Compound, Space group, Functional, Result, expt.
TlIrBaH6, "F-43m, cubic", r2SCAN, density 6.85 g/cm³; energy above competing phases 24 meV/atom; cohesive energy 3.24 eV/atom, -
Sr2BaAs14, "P21/c, monoclinic", r2SCAN+rVV10, density 5.00 g/cm³; cohesive energy 3.40 eV/atom, -
Ni6VSc, "P63/mmc, hexagonal", r2SCAN, density 8.04 g/cm³; cohesive energy 4.86 eV/atom; states at Fermi level 0.382 per eV per atom, -
CrAgTe2, "R3m, rhombohedral", r2SCAN+rVV10, density 6.67 g/cm³; energy above competing phases 39 meV/atom; cohesive energy 3.26 eV/atom, -
bismuth tribromide (BiBr3), "R-3, rhombohedral", r2SCAN+D4, density 5.17 g/cm³; energy above competing phases -320 meV/atom, BiBr3 (P21/c): density 5720 kg/m³ (298 K)
Cd6KAs4, "R-3m, rhombohedral", r2SCAN, density 5.86 g/cm³; energy above competing phases 58 meV/atom; cohesive energy 1.95 eV/atom; states at Fermi level 0.29 per eV per atom, -
RaPt, P63/mmc, r2SCAN, density 10.76 g/cm³; energy above competing phases -39 meV/atom; cohesive energy 4.33 eV/atom; states at Fermi level 0.22 per eV per atom, -
Rh5La2B4, "Fmmm, orthorhombic", r2SCAN, density 8.85 g/cm³; energy above competing phases -18 meV/atom; cohesive energy 6.20 eV/atom; states at Fermi level 0.34 per eV per atom, -